## Si2H6* → 2 SiH3* on Si-terminated TaSi2(10-12) with 11.8 nm⁻² of preadsorbed Si, slab cell with a surface area of 1.53 nm²
harmonic transition-state theory on r²SCAN+rVV10//rev-vdW-DF2 results
remark: the same calculation in rev-vdW-DF2 missed its lab check on clean surfaces' barriers
log10 of the forward rate constant in s⁻¹ (200 °C): 1.5
log10 of the forward rate constant in s⁻¹ (300 °C): 3.3
log10 of the forward rate constant in s⁻¹ (400 °C): 4.5
log10 of the backward rate constant in s⁻¹ (300 °C, per site at unit coverages): -11.4
log10 of the reaction probability per collision from the gas (300 °C): -8.4

## amorphous In-Ga-Zn oxide (In:Ga:Zn = 1:1:4), Zn atom (bonded to 4 O; 3.93 Å from the defect) at an O vacancy with one H 4.2 Å away (charge -1; as H on metal; the missing O was bonded to 4 Zn; the metals nearest to the vacant site are Zn at 1.5 Å, Zn at 1.7 Å, In at 2.1 Å, Zn at 2.7 Å and Zn at 3.3 Å)
LAK on r²SCAN geometries results
remark: such values missed their lab check; a learned potential made the glass; it may ionize in a larger cell; metals trap two of the electrons, and in HSE06 such forms are almost never as stable as charge +1
quadrupole coupling C_Q of ⁶⁷Zn: 17.1 MHz

## bare Mo(110) surface, band of the in-plane vibration of H bonded to three Mo (mixed with the up-and-down vibration of H bonded to three Mo; the 3rd highest in wavenumber of 3 such; one mode per cell) at the reacting site after the step SiH2* → SiH* + H* (earlier: SiH4 dissociates at its bond to H, then the fragment gives H to the face), 1.1 nm² per periodic cell
PBEsol results
remark: such values missed their lab check in r2SCAN+rVV10; the product may have lower forms
harmonic wavenumber: 806 cm-1

## Si2Cl6* → SiCl2SiCl3* + Cl* on Si-terminated PtSi(011) (b < a < c) with 17.7 Pt nm⁻² preadsorbed, slab cell with a surface area of 1.58 nm²
rev-vdW-DF2 results
Si-Cl distance in the transition state (breaking bond): 2.12 Å
magnitude of the transition state's imaginary frequency (rigid slab): 41 cm-1
net Bader charge on the adsorbate in the transition state: 0.07 e
zero-point correction to the forward barrier: -0.01 eV

## bare AlN(10-10), surface Al atom (bonded to 3 N, and to N of the adsorbate; 0.1 Å above the adsorbate-free surface's top heavy atom) beside intact adsorbed SiH3(NMe2), coverage 1.08 per nm²
r²SCAN+rVV10 results
remark: at best metastable, as a reacted form is lower
shortest bond length Al-N: 1.82 Å
longest bond length Al-N: 1.93 Å
bond length Al-N (to the adsorbate): 2.13 Å

## amorphous In-Ga-Zn oxide (In:Ga:Zn = 5:1:6), O atom (of a hydroxyl; neighbours Zn at 1.94 Å (which has 4 O), Zn at 1.95 Å (3 O); H at 0.976 Å; 0.98 Å from the defect) at interstitial H (charge -1; as a hydroxyl; nearest metals Zn at 2.5 Å, Zn at 2.6 Å, Ga at 2.6 Å, Zn at 2.7 Å and Zn at 3.0 Å)
HSE06 ΔSCF on r²SCAN geometries results
remark: a learned potential made the glass; it may ionize in a larger cell; metals trap two of the electrons, and in HSE06 such forms are almost never as stable as charge +1; includes a lasting rearrangement of the glass; without the cell's charged background, about 0.2 eV higher per unit of positive charge
core-level O 1s binding-energy shift (relative to its element's mean in the defect-free film): 0.45 eV

## pristine W(110), F atom (bonded to 3 W of the surface) of reacted CF2 (split into CF (on W) and F (on W)), at a coverage of 0.88/nm²
RPBE ΔSCF on r²SCAN+rVV10 geometries results
remark: its lab check passed, but had no case like this; other products may be lower
core-level F 1s binding energy (from the Fermi level, calibrated to one measured line): 684.84 eV

## Ta2C in No. 164, Bi diffusion by exchange with a vacancy, on the Ta sublattice, in a pair with one Ta vacancy
optB86b-vdW on r²SCAN geometries results
remark: not checked against measurements
solute-vacancy binding energy (positive if they attract): 2.65 eV

## diamond cubic Si in Fd-3m, Bi on Si's site next to S on Si's site, charge 0, spin 1/2, about Cs symmetry, nucleus: Bi with 3 Si at 2.62 Å, part of the defect, 3.82 Å from the atom with the most spin
HSE06 results
remark: probably depends on the cell's size
net spin on the atom (in its Voronoi cell): 0.008 electrons
net s spin on the atom (in its PAW sphere): 0.004 electrons
net p spin on the atom (in its PAW sphere): -0.002 electrons
net d spin on the atom (in its PAW sphere): 0.001 electrons

## monoclinic (P21/c) HfO2 with Y on 12.5% of the cation sites and compensating vacancies on 3.12% of the O sites, with the dopants clustered on neighbouring sites, stress-free, Hf28Y4O62 cell
HSE06 on r²SCAN+rVV10 geometries results
remark: not checked against measurements
highest filled level relative to the polar Pca21 phase's (aligned at the anions): -0.01 eV
lowest empty level relative to the polar Pca21 phase's (aligned at the anions): -0.34 eV

## bare (111) surface of bixbyite In2O3, band of the skeletal bend at Mo bonded to Cl and three O (mixed with the skeletal bend at In bonded to six O; one mode per cell) at the reacting site after the step MoO2Cl2 → MoO2Cl* + Cl*, 1.8 nm² per periodic cell
r²SCAN+rVV10 results
remark: other bonds also changed, which the equation doesn't show; noisy force constants; the product may have lower forms
share of the named motion in the band: 60 %

## supported Pd_4 cluster on bare ZrN(100), most stable configuration found, no reaction with the surface
RPBE results
remark: the same calculation in r2SCAN+rVV10 missed its lab check; the program warned about an electronic state; a cluster changed between flat and heaped in this method; the flat form isn't level
binding energy per atom against isolated adatoms (positive if bound): 0.41 eV
energy to detach one atom as an isolated adatom: 0.70 eV
binding energy per atom against free atoms (positive if bound): 2.77 eV
energy to split into adsorbed clusters of 2 and 2 atoms: 0.73 eV

## reaction Cu(hfac)(cod)(g) + 1/2 HCOOH(g) → Cu(s) + Hhfac(g) + cod(g) + 1/2 CO2(g), Hhfac: hexafluoroacetylacetone (enol), cod: 1,5-cyclooctadiene, hfac: hexafluoroacetylacetonate
ωB97M(2) with measured sublimation enthalpies results
remark: the same calculation in ωB97M-V missed its lab check
reaction enthalpy at 298 K: 0.38 eV

## O vacancy with extra NH, near the a-HfO2/a-InGa3Zn2O8 interface, within non-crystalline HfO2, 0.2 Å from interface no. 1
TASK results
remark: one site in one model; a metastable level in HSE06; the glass itself may hold the carrier; the passivant doesn't stay bonded at the defect; includes a wider rearrangement of the stack; the same calculation in HSE06 missed its lab check
transition level above valence band of amorphous InGa3Zn2O8 (+4/+3): 2.17 eV
transition level above valence band of amorphous InGa3Zn2O8 (+3/+2): 2.11 eV

## oxidation of the Si–Ge bond in SiGe (modeled as a Si(OH)3-GeH3 cluster) by H2O2 together with F⁻ in aqueous solution, stepwise oxidation mechanism, with 3 additional explicit waters, etchant as a preformed complex at 1 M
ωB97M-V/C-PCM//B3LYP-D4 results
remark: this method missed its lab check; ωB97M-V's barriers for Ge and SiGe are far above those from measured etch rates
Gibbs energy barrier at 25 °C (largest rise from the reactants or any minimum reached first): 49.5 kJ/mol
log10 of the Eyring rate per bond in s⁻¹ (25 °C, 1 mol/L of preassociated etchant): 4.1

## amorphous oxide with a metal composition of In:Ga:Zn = 3:1:1, In atom (bonded to 6 O; to 5 O without the defect; 2.80 Å from the defect) at interstitial H (charge -1; as a hydroxyl; nearest metals Ga at 2.5 Å, In at 2.6 Å, In at 2.7 Å, Zn at 2.8 Å and In at 2.8 Å)
HSE06 on r²SCAN geometries results
remark: such values missed their lab check, which had only other elements; a learned potential made the glass; it may ionize in a larger cell; metals trap two of the electrons, and in HSE06 such forms are almost never as stable as charge +1; the sign means little, as η is near 1
quadrupole coupling C_Q of ¹¹⁵In: -225 MHz

## amorphous oxide with a metal composition of In:Ga:Zn = 2:1:2, O atom (bonded to 3 In and 1 Zn; 3.26 Å from the defect) at an O vacancy (charge +2; the missing O was bonded to 2 In, 1 Ga and 1 Zn; nearest metals Zn at 2.0 Å, Ga at 2.5 Å, In at 2.6 Å, In at 2.7 Å and Ga at 2.8 Å)
r2SCAN results
remark: such values missed their lab check; a learned potential made the glass
quadrupole coupling C_Q of ¹⁷O: -2.91 MHz
field-gradient asymmetry η: 0.17

## intermediate of the gas-phase ligand exchange Al(CH3)2Cl + Al(N(CH3)2)3 → Al(N(CH3)2)(CH3)2 + Al(N(CH3)2)2Cl, total spin 0, having both the existing and the new bonds
ωB97X-D3(BJ) results
entropy at 298 K and 1 bar relative to the separated reactants: -195.8 J/(mol K)
total Hirshfeld charge on the first reactant's atoms: -0.03 e

## borophosphosilicate glass with a 3:2:14 molar ratio of boron to phosphorus to silicon (model composition Si28B6P4O75), reaction P=O + H2 → P(H)-OH of one molecule with one P=O bond, for the bond with the lowest-energy transition state found
r²SCAN on r²SCAN+rVV10 geometries results
remark: barely checked against measurements; the glass is a bond-switching model; probably about 0.2 eV too low, to judge by coupled cluster on molecules
activation barrier (from the molecule's lowest state beside the bond): 1.24 eV

## the aqueous cleavage of the Si-Si bond of Si(SiH3)(OH)2-SiH3 (a cluster model of silicon) by HF2⁻, 4 further explicit waters, etchant at 1 mol/L, associative path
r²SCAN-D4/SMD//B3LYP-D4 results
remark: this method missed its lab check; in ωB97M-V/SMD it lies below a neighboring minimum, so is no barrier from that side
Gibbs energy of the fourth transition state relative to the separated reactants (3 H transfers, 25 °C): 15.8 kJ/mol

## a single W adatom on Ta(110) with Pb in a quarter of its top layer
r²SCAN+rVV10 results
remark: this method missed its lab check on metal adatoms; the added element's arrangement is assumed; one such structure, met by chance
adsorption energy from the free atom, once it has entered or rearranged the surface: -7.738 eV

## Na2Si2O5 with an amorphous structure, one H2 molecule, at one cell's bottleneck, in a ring of 2 Na, 3 Si and 5 O atoms, centred 2 Å from the nearest atom of the undisturbed glass, closest contact H to O 2.15 Å, at the transition state
r²SCAN+rVV10 results
remark: a learned potential made the glass; a lower path may be missing
harmonic wavenumber of the guest with the glass held still (highest mode): 4380 cm-1
harmonic wavenumber of the guest with the glass held still (2nd highest mode): 820 cm-1
harmonic wavenumber of the guest with the glass held still (3rd highest mode): 750 cm-1
harmonic wavenumber of the guest with the glass held still (4th highest mode): 690 cm-1
harmonic wavenumber of the guest with the glass held still (5th highest mode): 480 cm-1

## the aqueous cleavage of the Si-C bond of SiF3-CH2Cl (a cluster model of a low-k film, as made or after a plasma) by acid hydrolysis with H3O⁺, 3 further explicit waters, etchant at 1 mol/L, associative path
PBE0-D3(BJ)/SMD//B3LYP-D4 results
remark: this method missed its lab check; the change with temperature is unreliable; probably too high, as the hydronium must stay beside the bond
log10 of the Eyring rate per bond in s⁻¹ (80 °C, 1 mol/L of etchant): -14.6
log10 of the Eyring rate per bond in s⁻¹ (160 °C, 1 mol/L of etchant): -11.5

## ZrHI3* + H* ⟶ ZrI3* + H2* on the Al-terminated (110) slab of ZrAl3 in the D0₂₃ structure
rev-vdW-DF2 results
remark: the saddle is only one stage's, and another may be higher; a lower path, on which other bonds change too, may exist; DFT didn't follow the whole path
Zr-H distance in the transition state (breaking bond): 2.73 Å
H-H distance in the transition state (forming bond): 0.76 Å
magnitude of the transition state's imaginary frequency (rigid slab): 237 cm-1
net Bader charge on the adsorbate in the transition state: -0.65 e
zero-point correction to the forward barrier: -0.02 eV